Computed values

formula; space group; system; theory; remark; surface energy [J/m2]; measured
In2Ga2N3As (11-20); P3m1, #156; 8.9 Å film; vdW-DF3-opt1; doubtful: it includes the strain energy of another functional's geometry; 0.8; -
Rb2SrSnTe4; I-42m; (001) surface, 11.9 Å film; PBEsol; -; 0.5; -
RbKZn2P2; P-3m1; (11-20) surface, 10.1 Å film; LDA; doubtful: it includes the strain energy of another functional's geometry; 0.7; -
Ru2NiAl3 (110); P4/mmm, #123; 4.2 Å film; r²SCAN; -; 2.4; -
BaYAg2 (110); P4/mmm, #123; 8.0 Å film; PET-OMAD-S (machine-learned potential); -; 0.6; -
TlGeSbBr6 (11-20); P312, #149; 14.3 Å film; HSE06; -; 0.1; -
WPd5Cu4; P4/mmm; (110) surface, 7.9 Å film; HSE06; doubtful: it includes the strain energy of another functional's geometry; 1.7; -
Au3Ag2Zn2 (001); C2/m, #12; 12.6 Å film; optB88-vdW; doubtful: it includes the strain energy of another functional's geometry; 1.6; -
Sc4ZrZn (110); P4/mmm, #123; 9.1 Å film; PBEsol; -; 1.3; -
CdInSbS (11-20); R3m, #160; 4.4 Å film; HSEsol; doubtful: it includes the strain energy of another functional's geometry; 0.3; -
Y2ZnGa3 (11-20); P3m1, #156; 8.7 Å film; PET-MAD-S 1.6 (machine-learned potential); -; 1.4; -
Mn2Fe4Co (11-20); R3m, #160; 3.6 Å film; r²SCAN; -; 2.1; -
PtAl3 (100); Pnma, #62; 13.7 Å film; r²SCAN; -; 1.6; -
Rb2VCl3F (100); Immm, #71; 8.4 Å film; MACE-MPA-0 (machine-learned potential); not the ground state; 0.2; -
ordered In0.4Al0.6P (11-20); R3m, #160; 6.0 Å film; optB88-vdW; doubtful: it includes the strain energy of another functional's geometry; 0.9; -
Mo3Ru5; P-6m2; (11-20) surface, 6.8 Å film; HSE06; doubtful: it includes the strain energy of another functional's geometry; 3.0; -
TaNbIn (100); I4mm, #107; 5.2 Å film; PBEsol; -; 2.3; -
CuSn2; Pnma; (001) surface, 11.7 Å film; r²SCAN+SOC; -; 0.4; -
Ni2ZrGe2 (100); P4/nmm, #129; 5.7 Å film; HSE06; doubtful: it includes the strain energy of another functional's geometry; 1.7; -
Ti2WRh (110); P4/mmm, #123; 8.7 Å film; HSE03; doubtful: it includes the strain energy of another functional's geometry; 2.7; -
Ti3MoCu2 (110); P4/mmm, #123; 8.9 Å film; r²SCAN; -; 2.1; -
MnBiSe2Br; Pnma; (001) surface, 12.7 Å film; HSEsol; "not the ground state; doubtful: it includes the strain energy of another functional's geometry"; 0.3; -
bismuth (Bi); P63/mmc, #194; (10-10) facet, 9.3 Å film; GAM; -; 0.2; Bi (phase not stated): mean surface energy 0.5 J/m² (513 K)
CdIn4As4Se; R3m; (11-20) surface, 8.6 Å film; PET-OMAD-S (machine-learned potential); -; 0.5; -